{"compound": "MoP", "space_group": "P-6m2", "system": "+2.25% shear strain between [11-20] and [1-100]", "method": "PBEsol", "resistivity at 300 K [μΩ cm]": 10}
{"compound": "Nb₄Ru₂Mo₃", "space_group": "No. 164", "method": "r2SCAN", "resistivity at 300 K [μΩ cm]": 28}
{"compound": "Mo₆ZnSi", "space_group": "No. 200", "method": "PBEsol", "resistivity at 300 K [μΩ cm]": 22}
{"compound": "VWMo₂Si₈", "space_group": "No. 123", "method": "r2SCAN", "resistivity at 300 K [μΩ cm]": 25}
{"compound": "SrRu₂SiP", "space_group": "No. 107", "method": "PBEsol", "resistivity at 300 K [μΩ cm]": 20}
{"compound": "CaY₃", "space_group": "No. 25", "method": "r2SCAN", "remark": "doubtful", "resistivity at 300 K [μΩ cm]": 123}
{"compound": "VMo₃N₄", "space_group": "No. 187", "system": "sheared by +1.2% between the [0001] and [1-100] axes", "method": "r2SCAN", "resistivity at 300 K [μΩ cm]": 30}
{"compound": "C15 Be₂Cu", "method": "PBEsol", "resistivity at 300 K [μΩ cm]": 5}
{"compound": "WNb2Mo5", "space_group": "I4/mmm", "method": "PBEsol", "resistivity at 300 K [μΩ cm]": 5}
{"compound": "WRh4Al3", "space_group": "P4/mmm", "method": "PBEsol", "resistivity at 300 K [μΩ cm]": 11}
{"compound": "LaSc2Zn", "space_group": "P4mm", "method": "PBEsol", "resistivity at 300 K [μΩ cm]": 93}
{"compound": "ZrTaSi", "space_group": "No. 189", "system": "at the lattice parameters of ZrMoSi", "method": "PBEsol", "remark": "doubtful", "resistivity at 300 K [μΩ cm]": 297}